Simulation summary

BEEF-vdW predicts that Pb_Al in Rh2PtAl [#119] (site fraction 1/8) (remark: doubtful: it includes the strain energy of another functional's geometry) has a substitution energy E_sub of 2.50 eV.